* zincblende GaAs: HSE06+D3 calculated smallest direct gap 1.61 eV, density 5.44 g cm⁻³, E_hull (compound itself excluded from the hull) -423 meV/atom; vs measured: band gap = 1.43 eV (bulk), density = 5.3 g/cm³ (cubic, single crystal)
* Nb4GaGeC2 (space group P-6m2): r²SCAN density 7.75 g cm⁻³, E_hull (compound itself excluded from the hull) 16 meV/atom, crystal binding energy relative to isolated atoms 6.54 eV atom⁻¹, DOS at EF 0.34 per eV per atom
* TiNb5C6 (space group C2/m): r²SCAN shear modulus μ 214 GPa, elastic modulus (E) 519 GPa
* Tb2AgSi3 (space group Fmmm): r²SCAN density 7.10 g cm⁻³, E_hull (compound itself excluded from the hull) -32 meV/atom, DOS at EF 0.24 per eV per atom
* K4SeCl2 (space group I4_1/amd): DD-r²SCANH with spin-orbit coupling smallest vertical gap relative to the band gap Eg, both from DD-r2SCANH 0.04 eV
* CdIn2GeN4 (space group Pmn2_1): r²SCAN electronic contribution to the dielectric constant 7.20, frequency of the lowest-lying optic mode at the zone centre 86 cm^-1, highest Γ-point phonon frequency including LO–TO splitting 724 cm^-1
* Hf3Cu4Si2 (space group P-62m), (21-30) surface: GGA-PBEsol surface formation energy 2.35 J/m²
* Tl2Ir2O7 pyrochlore, neutral oxygen vacancy: r²SCAN M_tot(with vacancy) − M_tot(pristine) -2.93 Bohr magnetons
* malayaite (CaSnSiO5): r²SCAN formation energy -2.75 eV atom⁻¹
* Zr2InN (space group P6_3/mmc), face: (0 0 1): r²SCAN+rVV10 surface energy of the most stable (001) termination 1.52 J/m², work function Φ of the (001) surface (lowest-energy termination) 4.07 eV
* Cu3CdNi4V16O48 (space group C2), element: Cd: a learned potential, harmonic, on a structure that the potential relaxed and DFT didn't wavenumber of the lowest-lying q = 0 optical phonon computed with an ML potential (negative for an unstable mode) 15 cm^-1, highest Γ-point phonon frequency without LO-TO splitting (machine-learning potential) 1030 cm^-1, minimum phonon frequency over cell-doubling q-points with a machine-learned interatomic potential (negative values denote imaginary frequencies) 31 cm^-1, imaginary soft-mode frequency from an ML potential (most negative value, 0 if none) 0 cm^-1, phonon ω_max (MLIP) 1041 cm^-1, average phonon frequency from a machine-learning interatomic potential 396 cm^-1
* Nb36CrSi23 (space group Pmm2), (101) surface, nonmagnetic calculation: GGA-PBEsol surface formation energy 2.57 J/m²
* Rb4Ca3F10 (space group I4/mmm), (001) surface: r²SCAN surface formation energy 0.23 J/m²
* In2Se2S (space group I4_1md): HSE06 calculated smallest direct gap 2.35 eV
* GaGe (space group F-43m): r²SCAN net magnetization 0.00 μB per atom
* Co7Al (space group Fm-3m), (211) surface: r²SCAN surface formation energy 2.53 J/m²